Task: estimate the DFT (LDA) result for a neutral Sr interstitial in SrIn8 [I4/mmm, tetragonal] (27-atom supercell, In-rich conditions) (remark: doubtful: it includes the strain energy of another functional's geometry).
Answer: formation enthalpy 0.36 eV

Task: estimate the DFT-PBEsol result for a neutral Au vacancy in AuCu2SiS4 [I-42m, tetragonal] (32-atom host supercell, chemical potentials taken from the elemental phases).
Answer: formation enthalpy 0.24 eV

Q: What does DFT-r2SCAN give for a neutral Hf antisite on the Zr site (next to 2 C and 4 N) in Hf3Zr3CN3 [P1, triclinic] (30-atom host supercell, chemical potentials taken from the elemental phases)?
A: The formation enthalpy is 0.10 eV.

Task: estimate the BEEF-vdW result for a neutral Ca antisite on the Ba site (next to 2 Ba, 8 Ca and 4 Sr) in Ba5Sr2Ca5 [C2/m, monoclinic] (36-atom host supercell, chemical potentials taken from the elemental phases) (remark: doubtful: it includes the strain energy of another functional's geometry).
Answer: formation enthalpy 0.15 eV